At the HSE06 level, O on N's site next to Zr on Al's site in wurtzite AlN [P63mc] (charge +1, spin 1/2, about Cs symmetry, nucleus: Al with 4 N at 1.87 to 1.90 Å, 3.3 Å from the atom with the most spin) shows a quadrupole coupling constant CQ(²⁷Al) of -2.16 MHz, an asymmetry parameter η of 0.53, a site spin magnetisation (Voronoi-cell integration) of 0.015 electrons, a s-orbital spin population in the atom's PAW sphere of 0.002 electrons, a Np↑ − Np↓ in the atom's PAW sphere of 0.003 electrons and an integrated d spin density inside the atomic PAW sphere of 0.002 electrons. At the HSE06 level, Ni_Al in α-Al2O3 [R-3c, no. 167] (charge -2, spin 1/2, about C1 symmetry, nucleus: Al with 6 O at 1.81 to 2.07 Å, 2.76 Å from the atom with the most spin) (remark: the sign means little, as η is near 1) shows a quadrupole coupling constant CQ(²⁷Al) of 2.90 MHz and an asymmetry parameter η of 0.99.